compound & system & functional & remark & result \\
\hline
a-SiC:H (42 at.% H, Si40C44H60) & reaction Si-C + HBr → Si-Br + H-C of one molecule with one Si-C bond, for cleavage of one typical Si–C bond of length 1.92 Å, Si center bound to 4 C, departing C bound to 2 H and 2 Si, angles at C of 103°, 109° and 120° to the bond & PBE0-D3(BJ) on r²SCAN+rVV10 geometries & the glass is a bond-switching model; the highest of 2 saddles; a higher saddle may lie on the way & calculated E_g (Γ point, TS) 4.40 eV \\
organosilicate glass (SiCOH) with 25% of its bridges as Si-CH2-Si (Si32C16O48H32 model) & reaction Si-O + CH3OH → Si-OCH3 + H-O of one molecule with one Si-O bond, one bond selected for low E_TS, r = 1.63 Å, CN(attacked Si) = 4 O, CN(leaving O) = 2 Si, θ(Si–O–Si) = 134° & PBE0-D3(BJ) on r²SCAN+rVV10 geometries & the glass is a bond-switching model & calculated supercell bandgap at the Γ point prior to insertion of the molecule 7.13 eV; calculated HOMO–LUMO gap of the reactant-complex cell at Γ 6.88 eV; calculated E_g (Γ point, TS) 7.03 eV; calculated zone-center band gap of the reacted supercell 7.07 eV \\
amorphous SiOCN with 11% H (modelled as Si40O40N18C10H14) & reaction Si-N + HBr → Si-Br + H-N of one molecule with one Si-N bond, at one 1.74 Å bond picked as typical, with the attacked Si bonded to 3 O and 1 N, and the leaving N to 1 H and 2 Si at angles of 107° and 139° to the bond & PBE0-D3(BJ) on r²SCAN+rVV10 geometries & the glass is a bond-switching model; the attacked bond doesn't fully break & calculated E_g (Γ point, TS) 6.07 eV; calculated zone-center band gap of the reacted supercell 5.82 eV \\
amorphous phase of Zn2SiO4 & reaction Zn-O + HCl → Zn-Cl + H-O of one molecule with one Zn-O bond, one 2.04 Å bond, chosen for its low-lying saddle point, between the attacked Zn (bonded to 5 O) and the leaving O (bonded to 1 Si and 2 Zn, at 104° and 125° to the bond) & PBE0-D3(BJ) on r²SCAN+rVV10 geometries & a learned potential made the glass & calculated supercell bandgap at the Γ point prior to insertion of the molecule 4.85 eV \\